First-principles data

Ba2CdO3 (space group #15); r²SCAN; modulus of rigidity: 28 GPa; Young's modulus (Y): 74 GPa